Simulation summary

formula; space group; case; functional; remark; E_f [eV]
Zr2Ti2VC5; #166; neutral antisite vanadium on the Ti sublattice, relative to the pure elements, supercell of 40 atoms; HSE06; doubtful: it includes the strain energy of another functional's geometry; 1.20
MgCdZnSe3; #156; neutral Mg vacancy defect, relative to the pure elements, supercell of 54 atoms; PET-OMat-S (machine-learned potential); -; 3.91
Ti3Cr3CN5; #156; neutral Cr vacancy defect (site 1 of 3), relative to the pure elements, supercell of 48 atoms; PET-OMat-S (machine-learned potential); not the ground state; 2.35
MnFe2ZnN; #123; neutral antisite Mn on the Zn sublattice, relative to the pure elements, supercell of 30 atoms; HSE06; doubtful: it includes the strain energy of another functional's geometry; 0.63
rubidium hexatitanate (Rb2Ti6O13); #12; neutral interstitial O, relative to the pure elements, supercell of 42 atoms; r²SCAN+D3(BJ); doubtful: it includes the strain energy of another functional's geometry; 0.90
Ti6PdSn; #200; neutral Sn vacancy defect, relative to the pure elements, supercell of 32 atoms; r²SCAN+rVV10; -; 4.30
Ti2NbMo5; I4/mmm; neutral Mo vacancy (next to 2 Mo, 2 Nb and 4 Ti), 32-atom cell, from the pure elements; AM05; doubtful: it includes the strain energy of another functional's geometry; 3.12
Ca3Sc2HfAs6; #12; neutral Sc vacancy defect, relative to the pure elements, supercell of 36 atoms; r2SCAN; -; 4.96
In8P4As3Sb; #156; neutral antisite Sb on the P sublattice (site 3 of 4), relative to the pure elements, supercell of 48 atoms; r²SCAN+D4; doubtful: it includes the strain energy of another functional's geometry; 0.31
Ca2RhPt3Sn4; #115; neutral Pt vacancy defect (4-fold site), relative to the pure elements, supercell of 30 atoms; PET-OMAD-S (machine-learned potential); -; 0.88
CoPtNi6; #187; neutral antisite Pt on the Ni sublattice (site 2 of 2), relative to the pure elements, supercell of 24 atoms; r2SCAN; -; -0.02
Ga3Al4P7; #146; neutral interstitial Al, relative to the pure elements, supercell of 28 atoms; SCAN; doubtful: it includes the strain energy of another functional's geometry; 4.38
MgRuSi4; #69; neutral antisite Si on the Ru sublattice, relative to the pure elements, supercell of 24 atoms; LDA; doubtful: it includes the strain energy of another functional's geometry; 4.98
ordered In0.125Al0.875N; #8; neutral Al vacancy defect (site 1 of 5), relative to the pure elements, supercell of 32 atoms; PBEsol; doubtful; 9.00
Ta2W2VC5; #139; neutral O at an interstitial site, relative to the pure elements, supercell of 50 atoms; HSE06; doubtful: it includes the strain energy of another functional's geometry; 2.49
Hf2SnS3Se3; P3m1; neutral S vacancy (site 2 of 3), 63-atom cell, from the pure elements; r²SCAN+D3(BJ); -; 2.28
AuCu14Zn; #38; neutral Cu vacancy defect (site 1 of 7), relative to the pure elements, supercell of 48 atoms; r2SCAN; -; 1.22
Sc2GeSe4; R3m; neutral Ge-on-Se antisite (site 2 of 4), 28-atom cell, from the pure elements; HSE06; doubtful: it includes the strain energy of another functional's geometry; 4.84
Co8Pd; #139; neutral Co vacancy defect (next to 11 Co and 1 Pd), in the palladium-rich limit, using a cell of 27 atoms; SevenNet-l3i5 (machine-learned potential); -; 1.41
In2Ga3P3Sb2; #8; neutral antisite Sb on the Ga sublattice (next to 4 P), relative to the pure elements, supercell of 30 atoms; MACE-MPA-0 (machine-learned potential); -; 1.20
PTO (PbTiO3); #11; neutral Pb vacancy defect, relative to the pure elements, supercell of 30 atoms; r2SCAN; -; 4.58
In2Ga2Se5Te; #1; neutral Se vacancy defect (site 1 of 5), relative to the pure elements, supercell of 30 atoms; PET-MAD-S 1.6+D3(BJ) (machine-learned potential); -; 1.07
ordered Zr0.625Ti0.375N; #10; neutral antisite Ti on the Zr sublattice (site 3 of 3), relative to the pure elements, supercell of 32 atoms; r²SCAN+SOC; doubtful: it includes the strain energy of another functional's geometry; 0.21
In3Se2S2; #160; neutral S vacancy defect (site 1 of 2), relative to the pure elements, supercell of 28 atoms; HSE06; doubtful: it includes the strain energy of another functional's geometry; 1.01